Simulation summary

crystal; space group; system; functional; remark; result
CaNi₂P₂; I4/mmm; at the r2SCAN equilibrium geometry; LAK + Boltzmann transport with a constant relaxation time; the same calculation in r2SCAN missed its lab check on Hall coefficients for a constant mean free path; "ordinary RH (B ∥ a, B → 0, 295 K) -0.480 ×10⁻¹⁰ m³/C; RH (ordinary, B → 0, B ∥ c, T = 295 K, negative if electron-like) 0.387 ×10⁻¹⁰ m³/C; ordinary Hall coefficient R0 in the weak-field limit at 295 K, averaged over directions (negative for electron-like carriers) -0.191 ×10⁻¹⁰ m³/C"
Co2Al9; P21/c; r2SCAN structure, axes a < b < c; HSE06 + Boltzmann transport with a constant relaxation time; "the same calculation in r2SCAN missed its lab check on Hall coefficients for a constant mean free path; so anisotropic that a polycrystal's value can lie far from the mean"; ordinary Hall coefficient R0 in the weak-field limit at 295 K, averaged over directions (negative for electron-like carriers) 2.87 ×10⁻¹⁰ m³/C
Y₂CoGa₈; P4/mmm; at the r2SCAN equilibrium geometry; r2SCAN+SOC + Boltzmann transport with a constant relaxation time; "the same calculation in r2SCAN missed its lab check on Hall coefficients for a constant mean free path; so anisotropic that a polycrystal's value can lie far from the mean"; "ordinary RH (B ∥ a, B → 0, 295 K) -1.73 ×10⁻¹⁰ m³/C; RH (ordinary, B → 0, B ∥ c, T = 295 K, negative if electron-like) -3.49 ×10⁻¹⁰ m³/C; ordinary Hall coefficient R0 in the weak-field limit at 295 K, averaged over directions (negative for electron-like carriers) -2.32 ×10⁻¹⁰ m³/C"
filled skutterudite Co₄SnSb₁₂; -; at the r2SCAN equilibrium geometry; r2SCAN + Boltzmann transport with a constant relaxation time; this method missed its lab check on Hall coefficients for a constant mean free path; ordinary Hall coefficient R0 in the weak-field limit at 295 K (negative for electron-like carriers) -3.50 ×10⁻¹⁰ m³/C
Rh₃Pb₂S₂; R-3m; at the r2SCAN equilibrium geometry; HSE06 + Boltzmann transport with a constant mean free path; the same calculation in r2SCAN missed its lab check; "ordinary RH (B ∥ a, B → 0, 295 K) -1.72 ×10⁻¹⁰ m³/C; RH (ordinary, B → 0, B ∥ c, T = 295 K, negative if electron-like) -2.76 ×10⁻¹⁰ m³/C; ordinary Hall coefficient R0 in the weak-field limit at 295 K, averaged over directions (negative for electron-like carriers) -2.07 ×10⁻¹⁰ m³/C"
TiIrGe; Pnma; structure optimized with r2SCAN, axes chosen so that c > a > b; r2SCAN+SOC + Boltzmann transport with a constant mean free path; the same calculation in r2SCAN missed its lab check; "ordinary RH (B ∥ a, B → 0, 295 K) -1.49 ×10⁻¹⁰ m³/C; ordinary RH at 295 K (H ∥ b, low-field limit, negative if electron-like) 0.042 ×10⁻¹⁰ m³/C; RH (ordinary, B → 0, B ∥ c, T = 295 K, negative if electron-like) -2.27 ×10⁻¹⁰ m³/C; ordinary Hall coefficient R0 in the weak-field limit at 295 K, averaged over directions (negative for electron-like carriers) -1.24 ×10⁻¹⁰ m³/C"
TiCuGe; Pnma; structure optimized with r2SCAN, axes chosen so that c > a > b; HSE06 + Boltzmann transport with a constant relaxation time; the same calculation in r2SCAN missed its lab check on Hall coefficients for a constant mean free path; "ordinary RH (B ∥ a, B → 0, 295 K) 0.086 ×10⁻¹⁰ m³/C; ordinary RH at 295 K (H ∥ b, low-field limit, negative if electron-like) 5.54 ×10⁻¹⁰ m³/C; RH (ordinary, B → 0, B ∥ c, T = 295 K, negative if electron-like) 4.97 ×10⁻¹⁰ m³/C; ordinary Hall coefficient R0 in the weak-field limit at 295 K, averaged over directions (negative for electron-like carriers) 3.53 ×10⁻¹⁰ m³/C"
L12 NbIr₃; -; at the r2SCAN equilibrium geometry; r2SCAN + Boltzmann transport with a constant mean free path; "this method missed its lab check; the bands' parts of the mean Hall coefficient nearly cancel, so unequal scattering could change even its sign"; ordinary Hall coefficient R0 in the weak-field limit at 295 K (negative for electron-like carriers) 0.733 ×10⁻¹⁰ m³/C
Lu₃Ir₂Ge₃; Cmcm; relaxed using the r2SCAN functional, a the shortest axis and c the longest; PBEsol + Boltzmann transport with a constant relaxation time; "the same calculation in r2SCAN missed its lab check on Hall coefficients for a constant mean free path; the mean Hall coefficient's sign depends on the scattering that is assumed; so anisotropic that a polycrystal's value can lie far from the mean"; "ordinary RH (B ∥ a, B → 0, 295 K) -5.59 ×10⁻¹⁰ m³/C; ordinary RH at 295 K (H ∥ b, low-field limit, negative if electron-like) 2.28 ×10⁻¹⁰ m³/C; RH (ordinary, B → 0, B ∥ c, T = 295 K, negative if electron-like) 6.20 ×10⁻¹⁰ m³/C; ordinary Hall coefficient R0 in the weak-field limit at 295 K, averaged over directions (negative for electron-like carriers) 0.965 ×10⁻¹⁰ m³/C"
Pd₂Ga; Pnma; structure optimized with r2SCAN, axes chosen so that c > a > b; HSE06 + Boltzmann transport with a constant mean free path; the same calculation in r2SCAN missed its lab check; "ordinary RH (B ∥ a, B → 0, 295 K) 0.846 ×10⁻¹⁰ m³/C; ordinary RH at 295 K (H ∥ b, low-field limit, negative if electron-like) 0.261 ×10⁻¹⁰ m³/C; RH (ordinary, B → 0, B ∥ c, T = 295 K, negative if electron-like) 0.606 ×10⁻¹⁰ m³/C; ordinary Hall coefficient R0 in the weak-field limit at 295 K, averaged over directions (negative for electron-like carriers) 0.571 ×10⁻¹⁰ m³/C"
BaHg; Pm-3m; at the r2SCAN equilibrium geometry; r2SCAN + Boltzmann transport with a constant mean free path; "this method missed its lab check; the mean Hall coefficient's sign depends on the scattering that is assumed"; ordinary Hall coefficient R0 in the weak-field limit at 295 K (negative for electron-like carriers) 1.62 ×10⁻¹⁰ m³/C
Al5Mo; R-3c; r2SCAN structure; LAK + Boltzmann transport with a constant relaxation time; the same calculation in r2SCAN missed its lab check on Hall coefficients for a constant mean free path; "ordinary RH (B ∥ a, B → 0, 295 K) -2.35 ×10⁻¹⁰ m³/C; RH (ordinary, B → 0, B ∥ c, T = 295 K, negative if electron-like) -2.38 ×10⁻¹⁰ m³/C; ordinary Hall coefficient R0 in the weak-field limit at 295 K, averaged over directions (negative for electron-like carriers) -2.36 ×10⁻¹⁰ m³/C"
fluorite-type ScH₂; -; at the r2SCAN equilibrium geometry; PBEsol + Boltzmann transport with a constant mean free path; the same calculation in r2SCAN missed its lab check; ordinary Hall coefficient R0 in the weak-field limit at 295 K (negative for electron-like carriers) 0.281 ×10⁻¹⁰ m³/C
Chevrel-phase Mo₃S₄; -; at the r2SCAN equilibrium geometry; r2SCAN + Boltzmann transport with a constant mean free path; "this method missed its lab check; the mean Hall coefficient's sign depends on the scattering that is assumed; the bands' parts of the mean Hall coefficient nearly cancel, so unequal scattering could change even its sign"; "ordinary RH (B ∥ a, B → 0, 295 K) -2.84 ×10⁻¹⁰ m³/C; RH (ordinary, B → 0, B ∥ c, T = 295 K, negative if electron-like) 2.16 ×10⁻¹⁰ m³/C; ordinary Hall coefficient R0 in the weak-field limit at 295 K, averaged over directions (negative for electron-like carriers) -1.17 ×10⁻¹⁰ m³/C"
1T-TiSe₂; P-3m1; at the r2SCAN equilibrium geometry; PBEsol + Boltzmann transport with a constant relaxation time; "the same calculation in r2SCAN missed its lab check on Hall coefficients for a constant mean free path; without dispersion, so weakly bound layers or chains may lie too far apart; it has a gap, or nearly one, in some functional, so may be no metal; the lattice has imaginary phonons at 295 K in one or more functionals; the mean Hall coefficient's sign depends on the scattering that is assumed; so anisotropic that a polycrystal's value can lie far from the mean"; "ordinary RH (B ∥ a, B → 0, 295 K) -26.4 ×10⁻¹⁰ m³/C; RH (ordinary, B → 0, B ∥ c, T = 295 K, negative if electron-like) 53.2 ×10⁻¹⁰ m³/C; ordinary Hall coefficient R0 in the weak-field limit at 295 K, averaged over directions (negative for electron-like carriers) 0.132 ×10⁻¹⁰ m³/C"
LaPt2Ge2; P21/c; r2SCAN structure, axes b < c < a; PBEsol + Boltzmann transport with a constant relaxation time; "the same calculation in r2SCAN missed its lab check on Hall coefficients for a constant mean free path; so anisotropic that a polycrystal's value can lie far from the mean"; ordinary Hall coefficient R0 in the weak-field limit at 295 K, averaged over directions (negative for electron-like carriers) 1.00 ×10⁻¹⁰ m³/C
Cs; Fm-3m; r2SCAN structure; LAK + Boltzmann transport with a constant mean free path; the same calculation in r2SCAN missed its lab check; ordinary Hall coefficient R0 in the weak-field limit at 295 K (negative for electron-like carriers) -7.57 ×10⁻¹⁰ m³/C
Sr₃Sn₅; Cmcm; structure optimized with r2SCAN, axes chosen so that c > a > b; HSE06 + Boltzmann transport with a constant mean free path; the same calculation in r2SCAN missed its lab check; "ordinary RH (B ∥ a, B → 0, 295 K) 2.18 ×10⁻¹⁰ m³/C; ordinary RH at 295 K (H ∥ b, low-field limit, negative if electron-like) 0.377 ×10⁻¹⁰ m³/C; RH (ordinary, B → 0, B ∥ c, T = 295 K, negative if electron-like) 0.844 ×10⁻¹⁰ m³/C; ordinary Hall coefficient R0 in the weak-field limit at 295 K, averaged over directions (negative for electron-like carriers) 1.14 ×10⁻¹⁰ m³/C"
ZrTiAs; I4/mmm; at the r2SCAN equilibrium geometry; r2SCAN+SOC + Boltzmann transport with a constant relaxation time; "the same calculation in r2SCAN missed its lab check on Hall coefficients for a constant mean free path; so anisotropic that a polycrystal's value can lie far from the mean"; "ordinary RH (B ∥ a, B → 0, 295 K) 17.4 ×10⁻¹⁰ m³/C; RH (ordinary, B → 0, B ∥ c, T = 295 K, negative if electron-like) 1.33 ×10⁻¹⁰ m³/C; ordinary Hall coefficient R0 in the weak-field limit at 295 K, averaged over directions (negative for electron-like carriers) 12.1 ×10⁻¹⁰ m³/C"
Ti₂Rh; I4/mmm; at the r2SCAN equilibrium geometry; r2SCAN+SOC + Boltzmann transport with a constant mean free path; the same calculation in r2SCAN missed its lab check; "ordinary RH (B ∥ a, B → 0, 295 K) -0.861 ×10⁻¹⁰ m³/C; RH (ordinary, B → 0, B ∥ c, T = 295 K, negative if electron-like) 4.04 ×10⁻¹⁰ m³/C; ordinary Hall coefficient R0 in the weak-field limit at 295 K, averaged over directions (negative for electron-like carriers) 0.774 ×10⁻¹⁰ m³/C"
antiperovskite Sc3InN; Pm-3m; -; r2SCAN + Boltzmann transport with electron-phonon scattering; this method missed its lab check on Hall coefficients for a constant mean free path; "ordinary Hall coefficient R0 in the weak-field limit at 295 K (negative for electron-like carriers) -4.83 ×10⁻¹⁰ m³/C; 295 K carrier Hall mobility (phonon scattering only) 23 cm² V⁻¹ s⁻¹"
Rh₂Ge; Pnma; structure optimized with r2SCAN, axes chosen so that c > a > b; LAK + Boltzmann transport with a constant mean free path; the same calculation in r2SCAN missed its lab check; "ordinary RH (B ∥ a, B → 0, 295 K) 1.78 ×10⁻¹⁰ m³/C; ordinary RH at 295 K (H ∥ b, low-field limit, negative if electron-like) -1.63 ×10⁻¹⁰ m³/C; RH (ordinary, B → 0, B ∥ c, T = 295 K, negative if electron-like) -4.48 ×10⁻¹⁰ m³/C; ordinary Hall coefficient R0 in the weak-field limit at 295 K, averaged over directions (negative for electron-like carriers) -1.45 ×10⁻¹⁰ m³/C"
LuNiGa₂; Cmcm; crystal structure from r2SCAN, cell edges a, c, b in order of increasing length; r2SCAN+SOC + Boltzmann transport with a constant mean free path; the same calculation in r2SCAN missed its lab check; "ordinary RH (B ∥ a, B → 0, 295 K) 1.87 ×10⁻¹⁰ m³/C; ordinary RH at 295 K (H ∥ b, low-field limit, negative if electron-like) 6.51 ×10⁻¹⁰ m³/C; RH (ordinary, B → 0, B ∥ c, T = 295 K, negative if electron-like) 2.65 ×10⁻¹⁰ m³/C; ordinary Hall coefficient R0 in the weak-field limit at 295 K, averaged over directions (negative for electron-like carriers) 3.68 ×10⁻¹⁰ m³/C"
NiAs-type NbS; -; at the r2SCAN equilibrium geometry; PBEsol + Boltzmann transport with a constant relaxation time; "the same calculation in r2SCAN missed its lab check on Hall coefficients for a constant mean free path; the lattice has imaginary phonons at 295 K in one or more functionals"; "ordinary RH (B ∥ a, B → 0, 295 K) -2.62 ×10⁻¹⁰ m³/C; RH (ordinary, B → 0, B ∥ c, T = 295 K, negative if electron-like) -1.46 ×10⁻¹⁰ m³/C; ordinary Hall coefficient R0 in the weak-field limit at 295 K, averaged over directions (negative for electron-like carriers) -2.23 ×10⁻¹⁰ m³/C"
LaI₂; I4/mmm; -; PBEsol + Boltzmann transport with electron-phonon scattering; "the same calculation in r2SCAN missed its lab check on Hall coefficients for a constant mean free path; without dispersion, so weakly bound layers or chains may lie too far apart; so anisotropic that a polycrystal's value can lie far from the mean; numerically unsure, as it hardly conducts in one direction"; "ordinary RH (B ∥ a, B → 0, 295 K) -13.6 ×10⁻¹⁰ m³/C; RH (ordinary, B → 0, B ∥ c, T = 295 K, negative if electron-like) -0.955 ×10⁻¹⁰ m³/C; ordinary Hall coefficient R0 in the weak-field limit at 295 K, averaged over directions (negative for electron-like carriers) -9.38 ×10⁻¹⁰ m³/C; 295 K Hall mobility calculated from directional means (phonon scattering only) 33 cm² V⁻¹ s⁻¹"
YReB4; Pbam; r2SCAN structure, axes c < a < b; HSE06 + Boltzmann transport with a constant mean free path; "the same calculation in r2SCAN missed its lab check; the mean Hall coefficient's sign depends on the scattering that is assumed"; "ordinary RH (B ∥ a, B → 0, 295 K) -9.08 ×10⁻¹⁰ m³/C; ordinary RH at 295 K (H ∥ b, low-field limit, negative if electron-like) -0.754 ×10⁻¹⁰ m³/C; RH (ordinary, B → 0, B ∥ c, T = 295 K, negative if electron-like) -12.1 ×10⁻¹⁰ m³/C; ordinary Hall coefficient R0 in the weak-field limit at 295 K, averaged over directions (negative for electron-like carriers) -7.30 ×10⁻¹⁰ m³/C"
L21 ScPd₂In; -; at the r2SCAN equilibrium geometry; PBEsol + Boltzmann transport with a constant mean free path; "the same calculation in r2SCAN missed its lab check; the lattice has imaginary phonons at 295 K in one or more functionals"; ordinary Hall coefficient R0 in the weak-field limit at 295 K (negative for electron-like carriers) 1.01 ×10⁻¹⁰ m³/C
NbSn₂; Fddd; relaxed using the r2SCAN functional, a the shortest axis and c the longest; HSE06 + Boltzmann transport with a constant relaxation time; "the same calculation in r2SCAN missed its lab check on Hall coefficients for a constant mean free path; a component's sign depends on the scattering that is assumed"; "ordinary RH (B ∥ a, B → 0, 295 K) -6.71 ×10⁻¹⁰ m³/C; ordinary RH at 295 K (H ∥ b, low-field limit, negative if electron-like) -5.66 ×10⁻¹⁰ m³/C; RH (ordinary, B → 0, B ∥ c, T = 295 K, negative if electron-like) -8.09 ×10⁻¹⁰ m³/C; ordinary Hall coefficient R0 in the weak-field limit at 295 K, averaged over directions (negative for electron-like carriers) -6.82 ×10⁻¹⁰ m³/C"
YCu₄In; F-43m; at the r2SCAN equilibrium geometry; PBEsol + Boltzmann transport with a constant mean free path; "the same calculation in r2SCAN missed its lab check; its Fermi surface is small, so slight doping could change this greatly"; ordinary Hall coefficient R0 in the weak-field limit at 295 K (negative for electron-like carriers) 17.2 ×10⁻¹⁰ m³/C
La3TiBi5; P63/mcm; r2SCAN structure; LAK + Boltzmann transport with a constant relaxation time; "the same calculation in r2SCAN missed its lab check on Hall coefficients for a constant mean free path; without dispersion, so weakly bound layers or chains may lie too far apart; the mean Hall coefficient's sign depends on the scattering that is assumed; so anisotropic that a polycrystal's value can lie far from the mean"; "ordinary RH (B ∥ a, B → 0, 295 K) 11.0 ×10⁻¹⁰ m³/C; RH (ordinary, B → 0, B ∥ c, T = 295 K, negative if electron-like) -11.3 ×10⁻¹⁰ m³/C; ordinary Hall coefficient R0 in the weak-field limit at 295 K, averaged over directions (negative for electron-like carriers) 3.60 ×10⁻¹⁰ m³/C"
epsilon-Au₃In; -; crystal structure from r2SCAN, cell edges a, c, b in order of increasing length; PBEsol + Boltzmann transport with a constant mean free path; "the same calculation in r2SCAN missed its lab check; the mean Hall coefficient's sign depends on the scattering that is assumed"; "ordinary RH (B ∥ a, B → 0, 295 K) -0.270 ×10⁻¹⁰ m³/C; ordinary RH at 295 K (H ∥ b, low-field limit, negative if electron-like) 1.01 ×10⁻¹⁰ m³/C; RH (ordinary, B → 0, B ∥ c, T = 295 K, negative if electron-like) 0.558 ×10⁻¹⁰ m³/C; ordinary Hall coefficient R0 in the weak-field limit at 295 K, averaged over directions (negative for electron-like carriers) 0.432 ×10⁻¹⁰ m³/C"
orthorhombic PdSn; -; structure optimized with r2SCAN, axes chosen so that c > a > b; HSE06 + Boltzmann transport with a constant mean free path; "the same calculation in r2SCAN missed its lab check; a component's sign depends on the scattering that is assumed"; "ordinary RH (B ∥ a, B → 0, 295 K) 0.240 ×10⁻¹⁰ m³/C; ordinary RH at 295 K (H ∥ b, low-field limit, negative if electron-like) -4.83 ×10⁻¹⁰ m³/C; RH (ordinary, B → 0, B ∥ c, T = 295 K, negative if electron-like) -0.192 ×10⁻¹⁰ m³/C; ordinary Hall coefficient R0 in the weak-field limit at 295 K, averaged over directions (negative for electron-like carriers) -1.59 ×10⁻¹⁰ m³/C"